{"compound": "the gas-phase dissociative ionization e⁻ + Cu(NH2) → Cu + NH2⁺ + 2 e⁻", "method": "r2SCAN-D4//ωB97X-D3(BJ)", "remark": "not checked against measurements", "thermochemical threshold at 0 K [eV]": 13.66}
{"compound": "low-density amorphous structure of InGaZnO4 at 5.24 grams per cubic centimetre", "system": "In atom (bonded to 5 O at 2.06 to 2.26 Å), quenched structure 1, no defects", "method": "r2SCAN with semicore states", "remark": "such values missed their lab check, which had only other elements; a learned potential made the glass", "indium-115 quadrupolar coupling C_Q [MHz]": 276}